When V4Mo (R-3m) (at 12 GPa) is calculated with r2SCAN (remark: without LO-TO splitting), the highest zone-center phonon is 289 cm⁻¹.